Calculated properties

transition-state theory on HSE06-D3(BJ)//r2SCAN+rVV10 run on amorphous Al2O3 with 7.2 OH per nm², reaction MoF6 → MoF5* + F* at a full inhibitor layer of bis(dimethylamino)dimethylsilane (bound by SiMe2(NMe2)2 + H* → SiC4H12N* + C2H7N; 1.8 per nm²), 1.11 nm² cell, gas at 10 Pa (remark: not checked against measurements; from a constrained structure, not a true saddle; in the adsorbed product the ligand only bridges to the surface; its electronic state is in doubt; one patch of a glass that a learned potential made; other bonds change too; the slab has a lower form; the top may be a constrained point on the way into the layer; with estimated vibrations) finished: log10 of the site-normalized net reaction rate in s⁻¹ at 250 °C, with competing channels neglected = 0.6, log10 of the site-normalized net reaction rate in s⁻¹ at 400 °C, with competing channels neglected = 0.6, log10 of the site-normalized net reaction rate in s⁻¹ at 550 °C, with competing channels neglected = 0.4
B3LYP-D4/C-PCM run on the aqueous cleavage of the Si-O bond of Si(OPO(OH)2)(OSiH3)2-OSiH3 (a cluster model of SiO2) by HF, 3 further explicit waters, etchant at 1 mol/L, associative path (remark: this method missed its lab check) finished: ΔG at 25 °C from the lower to the upper of the two points defining the ωB97M-V barrier = 50.3 kJ mol⁻¹
r2SCAN+rVV10 run on H adsorbed on clean Al(110), coverage 6.7 nm⁻², 0.90 nm² surface cell (remark: a rebuilt layer, which a real surface needn't reach) finished: ⟨q_Bader⟩ before modification, surface Al sites taking up 1 added H = -0.03 e, mean QTAIM (Bader) atomic charge of surface Al in the modified surface, 1 added H attached = 0.51 e, mean interatomic distance, prior to modification, along the Al–Al back bonds that stay intact, for surface Al binding 1 added H = 2.799 Å, mean d(Al–Al) of intact back bonds, post-modification, surface Al with 1 added H = 2.826 Å
r2SCAN on r2SCAN+rVV10 geometries run on Y-for-Hf substitution at the (010)-plane 180° ferroelectric domain wall in o-phase (Pca2_1) Hf₀.₅Zr₀.₅O₂, with the tetragonal pattern reversed and the polar layers in register, which is locally Pbca, cations ordered in planes that alternate along c, at +1% biaxial strain across the polar axis, charge -1, defect at (0, 0, 0) of the non-polar parent's cell, one defect per 53 Å² of wall, wall moving with oxygen crossing the cation plane (remark: not checked against measurements) finished: clean-wall barrier for an equal wall area = 0.820 eV
B2GP-PLYP-D3(BJ)//ωB97X-D3(BJ) run on gaseous PCl2(NCO), name: dichloro(isocyanato)phosphine (remark: not checked against measurements) finished: vertical ionization energy = 10.12 eV, adiabatic ionisation energy = 9.44 eV, AEA = 1.45 eV, negative-ion vertical detachment energy = 3.64 eV
r2SCAN+rVV10 run on Cl/Ge(001)-(2×1), Cl-covered everywhere but the reaction site, reaction GeH4(g) → GeH3* + H* (dissociative adsorption) at the two atoms of one dimer (bare Ge and bare Ge), 2.56 nm² surface cell finished: d(Ge–Ge) at the TS (bond formed) = 3.07 Å, d(H–Ge) at the TS (bond formed) = 1.68 Å, R(Ge-H) in the transition-state geometry, bond broken = 2.05 Å, lower limit of the transition-state imaginary frequency = 546 cm^-1
DFT-r2SCAN run on monoclinic HfO₂ [P2₁/c], N-H pair (N_O–Hᵢ), 3-fold Hf-coordinated O site, mean distance 2.08 Å, total magnetic moment 1 μB for q = +3 and 0 μB for q = +2, metastable configuration for q = +2 (remark: one charge is never the lowest (negative U); it has rearranged away from the named sites; the pair isn't bound at some charges; such energies were too low in their lab check) finished: vertical emission energy for radiative electron capture at charge state +3 = 2.17 eV
transition-state theory on HSE06-D3(BJ)//r2SCAN+rVV10 run on otherwise H-terminated Si(001)-(2×1) with nonrebonded SB steps, reaction AsH2* + H* → AsH* + H2(g) (elimination from an adsorbed fragment; the group's H leaves with the other site's H, and its As atom bonds to that site) at two neighbouring atoms of a step's edge (Si-AsH2 and Si-H), 4.73 nm² surface cell (remark: not checked against measurements) finished: log10[k(400 °C)/s⁻¹], starting from the first state of the path = -1.0, log10[k(600 °C)/s⁻¹], starting from the first state of the path = 2.4, log10[k(800 °C)/s⁻¹], starting from the first state of the path = 4.6, log10[k(1000 °C)/s⁻¹], starting from the first state of the path = 6.1
optB88-vdW//rev-vdW-DF2 run on the reaction WCl5(g) + 3/2 Si3H8(g) → WSi2(s) + 5/2 SiCl2(g) + 6 H2(g) (remark: this method missed its lab check, putting depositions too far uphill) finished: electronic energy of reaction = -0.78 eV, free energy of reaction, ΔG_r, at 200 °C and a partial pressure of 1 bar for each gas = -4.32 eV, free energy of reaction, ΔG_r, at 300 °C and a partial pressure of 1 bar for each gas = -4.98 eV, free energy of reaction, ΔG_r, at 400 °C and a partial pressure of 1 bar for each gas = -5.64 eV
DFT-r2SCAN run on a-InGaZnO₄ (low density, 5.53 g/cc), O atom (bonded to 2 In and 1 Ga at 1.89 to 2.16 Å), quenched, defect-free, sample ID 6 (remark: such values missed their lab check; a learned potential made the glass) finished: electric quadrupole coupling constant C_Q of the O-17 nucleus = 5.00 MHz, asymmetry parameter η of the electric field gradient tensor = 0.36
HSE06-D3(BJ)//r2SCAN+rVV10 run on Cl-covered Si(001)-2×1, reaction H2(g) + Cl* → H* + HCl(g) (exchange with a surface group; the two bonds swap partners) at a surface Ge atom next to Si, 2.36 nm² cell (remark: not checked against measurements; other bonds change too) finished: E_a from the adsorbed state = 1.74 eV, transition state energy with respect to the isolated reactants = 1.69 eV, reverse reaction barrier relative to the adsorbed product state = 1.35 eV
LAK run on Lu5Sn3 [P63/mcm], r2SCAN structure finished: ballistic conductance per unit area across the (0001) plane = 0.215 ×10¹⁵ S/m², ballistic conductance per unit area across the (10-10) plane = 0.184 ×10¹⁵ S/m², ballistic conductance per unit area across the (11-20) plane = 0.186 ×10¹⁵ S/m², ballistic conductance per unit area across the (10-11) plane = 0.209 ×10¹⁵ S/m²
scalar-relativistic Hartree-Fock run on an isolated pair of neutral Se and Ag atoms, lowest electronic state found, relative to the separate atoms (remark: not checked against measurements) finished: energy relative to the separated atoms at R = 0.3 Å = 9760.7 eV, energy relative to the separated atoms at R = 0.35 Å = 6557.6 eV, energy relative to the separated atoms at R = 0.4 Å = 4634.6 eV, energy relative to the separated atoms at R = 0.45 Å = 3294.7 eV, energy relative to the separated atoms at R = 0.5 Å = 2345.6 eV, energy relative to the separated atoms at R = 0.6 Å = 1286.2 eV
HSE06 on r2SCAN geometries run on amorphous multicomponent oxide with In, Ga and Zn cations in a mole ratio of 2:2:1, Ga atom (bonded to 4 O at 1.80 to 1.88 Å), quenched, defect-free, sample ID 3 (remark: such values missed their lab check; a learned potential made the glass) finished: gallium-71 quadrupolar coupling C_Q = 16.3 MHz
ωB97M-V//ωB97X-D3(BJ) run on gaseous ReOF5, name: pentafluorooxorhenium finished: O(2p) character of the hole left by vertical ionisation = 57 %, F(2p) character of the hole left by vertical ionisation = 34 %, Re(5d) character of the hole left by vertical ionisation = 7 %, r_rms of the orbital vacated on vertical ionisation = 1.6 Å
rev-vdW-DF2//r2SCAN+rVV10 run on clean In₀.₅Ga₀.₅As(110) with adsorbed O₃, coverage 0.69 per nm², reacted: split into O2 (on As and Ga) and O (on As and Ga), 1 O-O bond opened (remark: the same calculation in r2SCAN+rVV10 missed its lab check; the alloy is an ordered stand-in; other products may be lower) finished: reaction energy for chemisorption from the gas, with reaction at the surface (negative = exothermic) = -4.39 eV